DFT results

wurtzite GaN (P63mc, no. 186), manganese-on-gallium substitution adjacent to an indium-on-gallium substitution, charge 0, spin 2, about Cs symmetry, nucleus: Ga with 4 N at 1.92 to 1.96 Å, 3.22 Å from the atom with the most spin, mean of 2 alike; HSE06 (remark: the isotropic part lacks core polarization); ⁶⁹Ga isotropic hyperfine coupling: 14.4 MHz; dipolar hyperfine coupling T(⁶⁹Ga) (A∥ = A_iso + 2T): 1.01 MHz
amorphous InGaZnO4 with 6.9 OH per nm², band of the O-H stretch of weakly hydrogen-bonded OH bonded to Ga (one mode per cell) at the reacting site before the step O-H* + Si2Cl6 → O-Si(SiCl3)Cl2* + HCl (SiCl3 = trichlorosilyl), 1.2 nm² cell; r²SCAN+rVV10 (remark: such values missed their lab check in r2SCAN+rVV10; one small patch, and a learned potential made the glass); harmonic vibrational wavenumber ν̃: 3688 1/cm; harmonic wavenumber after deuteration (H → D): 2685 1/cm
CHCCHCC on the Al-terminated (100) surface of NiAl; rev-vdW-DF2; shortest adsorbate-to-substrate C–Al bond distance: 2.05 Å; d_max(C-C) within the adsorbate: 1.45 Å; carbon–hydrogen bond length in the adsorbate: 1.10 Å
amorphous Ga-Zn-O with Ga:Zn = 2:1, O atom (bonded to 2 Ga and 1 Zn at 1.81 to 1.99 Å) (the higher in coupling of 2 such), quenched structure 6, no defects; r²SCAN with semicore states (remark: such values missed their lab check; a learned potential made the glass; the sign means little, as η is near 1); C_Q(¹⁷O): 4.33 MHz
single hafnium adatom at the B-type step edge, with its triangular microfacet, on copper (111); transition-state theory on PBEsol with r²SCAN+rVV10's prefactor (remark: the same calculation in r2SCAN+rVV10 missed its lab check on barriers; the adatom is metastable, as it's lower once it enters or rearranges the surface); rate constant k(25 °C) per path for hops along the step's lower edge: 2.5e+08 s⁻¹; rate constant k(100 °C) per path for hops along the step's lower edge: 1.4e+09 s⁻¹; rate constant k(250 °C) per path for hops along the step's lower edge: 1.1e+10 s⁻¹; rate constant k(400 °C) per path for hops along the step's lower edge: 3.2e+10 s⁻¹
bare monoclinic HfO2(-111), reaction NH3 → NH2* + H* (dissociative adsorption), 1.31 nm² cell; r²SCAN+rVV10 (remark: not checked against measurements); E_ads before reaction (negative = bound): -1.45 eV; reaction energy ΔE (separated reactants → product): -0.80 eV; ΔEr (separated reactants → product) at the best site found: -1.32 eV
a shorted capacitor of tetragonal (P4mm) PbTiO3 (001) between O-ended IrO2(110) electrodes, 11 cation planes thick, ending in PbO, rutile IrO2 strained to fit the film, single domain; PBEsol on r²SCAN+rVV10 geometries (remark: the same calculation in HSE06 missed its lab check; an electrode reconstructed; an interface reacted); Schottky barrier for electrons ΦBn (P away from the contact): 1.08 eV; electron barrier Φe at the interface with positive bound polarization charge: 0.74 eV; hole Schottky barrier height with polarization pointing away from the interface: 0.60 eV; hole Schottky barrier height with polarization pointing toward the interface: 0.94 eV
P21/c HfO2 with 3.12% of the cations replaced by Sc and 3.12% by P, stress-free, Hf30ScPO64 SQS supercell, one configuration; r²SCAN+rVV10; ECN(O): 3.2; average bond length of O: 2.084 Å